Computed values

A pair made of a substitutional Zn dopant and a substitutional Zn dopant (Zn_{Si}–Zn_{Si}) in elemental silicon (spin-1/2 defect with charge -1, near-C_2h configuration) was studied in PBEsol on HSE06 geometries (remark: probably depends on the cell's size), where its net spin on all the Si atoms equals 0.90 electrons and its net spin on all the Zn atoms equals 0.10 electrons.